Calculations on one Ne atom in hydrogenated amorphous Si network (H12Si108) in which 10% of the atoms are H (static geometry at the minimum-energy site of one simulation cell, centre 2.24 Å from the closest atom of the guest-free glass, closest contact Ne···H = 2.36 Å) with r²SCAN+rVV10 (remark: a learned potential made the glass) yield a q_Bader(Ne) of -0.04 e, a maximum atomic displacement of the glass of 0.12 Å and an energy cost of deforming the glass of 0.01 eV. With transition-state theory on r²SCAN+rVV10, we obtain for the reaction O-H* + Hf(NMe2)4 → O-Hf(NMe2)3* + HNMe2 (Hf(NMe2)4 = tetrakis(dimethylamido)hafnium) at a full inhibitor layer of 3-hexyne (bound by hexyne + H* → C6H11*; 2.7 per nm²), less one molecule per cell, on a-TiO2 with a surface OH coverage of 4.1 per nm² (A = 1.46 nm², P = 10 Pa) (remark: not checked against measurements; one patch of a glass that a learned potential made; the separated products may be too high; with estimated vibrations) an Arrhenius activation energy for desorption of the gaseous product at 250 °C of 0.66 eV, a log10 of the frequency factor for desorption of the gaseous product in s⁻¹ at 250 °C of 18.0 and a log10 of the first-order rate constant for desorption of the gaseous product in s⁻¹ at 250 °C of 11.6. With r²SCAN, we obtain for interstitial chlorine (Cl(i)) diffusion in NiSi (Pnma) (at the rate-limiting saddle point for three-dimensional migration, Cl adjacent to 3 Ni and 2 Si, host Si shifted off the lattice sites, while at equilibrium Cl replaces one Si and pushes it out) (remark: rough, from a coarse k-mesh) a trace of the relaxation volume tensor of 24.7 Å^3. Calculations on gaseous OsBr (name: osmium monobromide) with binary-encounter-Bethe (BEB) theory on Hartree-Fock orbitals with an ωB97M-V threshold (remark: not checked against measurements; its ionization threshold is unsure; Hartree-Fock's electronic state may differ from DFT's) yield a kiz (Maxwellian, Te = 2 eV) of 5.1e-16 m³/s, a kiz (Maxwellian, Te = 3 eV) of 3.6e-15 m³/s, a kiz (Maxwellian, Te = 5 eV) of 2e-14 m³/s and a kiz (Maxwellian, Te = 10 eV) of 8.6e-14 m³/s. Calculations on molecular N2 at an interstitial site in a-In-Zn-O (In:Zn atomic ratio 1:2) (cavity-adjacent site, molecular η¹-N2 when q = 0, terminal N not metal-coordinated, bound N at r(Zn–N) = 2.39 Å, EC − EF = 0, relative to N2(g)) with HISS (remark: a learned potential made the glass; not checked against measurements; without dispersion; one site in one model; includes a lasting rearrangement of the glass) yield a defect formation energy E^f[X^q] for q = 0 of 1.57 eV. Calculations on the half-reaction [Fe(OH)2(H2O)4]⁺(aq) + H⁺(aq) + e⁻ → [Fe(OH)(H2O)5]⁺(aq) with r²SCAN-D4/SMD//B3LYP-D4 with 12 explicit outer waters (remark: the method's mean absolute error on like measurements is 0.30 V) yield a standard redox potential (vs. SHE) of 0.18 V. With harmonic transition-state theory on optB88-vdW//rev-vdW-DF2, we obtain for the loss of one H atom from adsorbed CH3C(O)O to the Ru(0001) surface, leaving CH2C(O)O* and H* (remark: the same calculation in rev-vdW-DF2 missed its lab check on barriers) a log10 k_fwd (s⁻¹) at 200 °C of 3.5, a log10 k_fwd (s⁻¹) at 300 °C of 5.0, a log10 k_fwd (s⁻¹) at 400 °C of 6.0 and a 300 °C reverse rate constant per site at unit coverages, log10(k/s⁻¹) of 6.7. Calculations on a surface O atom (bonded to 3 Al; 3.8 Å below the adsorbate-free surface's top heavy atom) beside reacted ZnEt2 (split into C2H5Zn (on O) and C2H5 (on Al)) on amorphous Al2O3 with 7.2 OH per nm² (coverage 0.45 per nm²) with r²SCAN on r²SCAN+rVV10 geometries (remark: one small patch, and a learned potential made the glass; the surface is metastable, as it has a lower form; other products may be lower) yield a ground-state partial charge on O from Bader analysis of -1.66 e and a final-state Bader charge of O, including the core-hole charge of -0.94 e. With HSE06 on r²SCAN geometries, we obtain for an In atom (bonded to 6 O at 2.06 to 2.60 Å) in amorphous In-Ga mixed oxide with a molar In-to-Ga ratio of 3:1 (undefected host, quenched structure no. 4) (remark: such values missed their lab check, which had only other elements; a learned potential made the glass) a QCC C_Q for In-115 of 250 MHz. With HSE06-D3(BJ)//r²SCAN+rVV10, we obtain for the reaction OH* + MeSO3H → O3SMe* + H2O (surface group's replacement) on hydroxylated bixbyite In2O3(111) with 3.4×10¹⁴ cm⁻² bridging OH groups (1.78 nm² surface cell) (remark: not checked against measurements; the product isn't quite the equation's) a ΔE_rxn from the separated reactants to the separated products of -1.66 eV, a product-complex energy relative to the separated reactants (products adsorbed, not yet desorbed) of -2.61 eV and a desorption energy E_des (gaseous product) of 0.95 eV. With r²SCAN ΔSCF on r²SCAN+rVV10 geometries, we obtain for a C atom (in CF2; bonded to 2 F, and to O and Si of the surface) of reacted CF2 (turned into CHF2O (with OH from the slab, on Si)) on hydroxylated α-cristobalite SiO2(101) (single silanols, 4.9 OH/nm²) (surface coverage 0.61 nm⁻²) (remark: not checked against measurements; other products may be lower) a C 1s BE shift from C with 2 bonded F neighbors in CF2 vapor of -2.20 eV, an initial-state part of BE(C 1s) − BE(1s of C bonded to 2 F in CF2 gas) of 0.12 eV and a final-state component ΔE_final of the C 1s shift from C bonded to 2 F in CF2 gas of -2.32 eV. With HISS, we obtain for interstitial H near the interface of monoclinic HfO2(001) on amorphous SiO2 (0.5 Å into the amorphous SiO2 from interface 1, bonded to 1 O at charge +1, bonded to 2 Hf at charge -1) (remark: one site in one model; its depth differs with its charge; the same calculation in HSE06 missed its lab check) an Et − EV (+1/-1, m-HfO2) of 4.98 eV. Calculations on the gas-phase reaction WH6 + H2O → WH5(OH) + H2 with transition-state theory on ωB97M-V//PBE0-D3(BJ) (remark: not checked against measurements; the reactants first form a complex; the barrier from the reactants' complex may be much higher) yield a log10 k_eff (s⁻¹) per molecule at 100 Pa co-reactant pressure and 200 °C of 5.6, a log10 k_eff (s⁻¹) per molecule at 100 Pa co-reactant pressure and 300 °C of 5.2 and a log10 k_eff (s⁻¹) per molecule at 100 Pa co-reactant pressure and 400 °C of 5.0. With r²SCAN, we obtain for vacancy-assisted platinum migration in ZrN (Fm-3m) (substituting for N, as a complex with a vacant N site) a QB(Pt, TS) from Bader charge analysis of -1.93 e, a magnetic moment of Pt at the transition state of 0.0 μB, a relaxation volume at the saddle point of 25.5 Å^3 and a shortest Pt-Zr interatomic distance at the saddle point of 2.49 Å. Calculations on an O atom (bonded to 2 In and 2 Ga; to 2 In and 1 Ga without the defect; 3.44 Å from the defect) at an O vacancy holding one H (charge -1; as H on metal; the missing O was bonded to 1 In and 2 Ga; nearest metals In at 1.5 Å, Ga at 1.7 Å, Ga at 2.7 Å, Ga at 3.5 Å and In at 3.7 Å) in amorphous In-Ga mixed oxide with a molar In-to-Ga ratio of 1:1 with r²SCAN (remark: not checked against measurements; a learned potential made the glass; metals trap two of the electrons, and in HSE06 such forms are almost never as stable as charge +1; without the cell's charged background, about 0.2 eV higher per unit of positive charge; with the core hole its sign may differ) yield an initial-state chemical shift of the O 1s binding energy from its mean in the defect-free film of 0.06 eV and a defect-induced initial-state shift in the O 1s binding energy of the same atom of -0.09 eV. With transition-state theory on RPBE with r²SCAN+rVV10's prefactor, we obtain for a single Ir adatom on Cu(100) under 1.5% of biaxial tension (remark: not checked against measurements) a surface-diffusion hop rate per path, lowest-barrier direction, 25 °C of 2.2e-07 s⁻¹, a surface-diffusion hop rate per path, lowest-barrier direction, 100 °C of 0.0015 s⁻¹, a surface-diffusion hop rate per path, lowest-barrier direction, 250 °C of 37 s⁻¹ and a surface-diffusion hop rate per path, lowest-barrier direction, 400 °C of 10000 s⁻¹.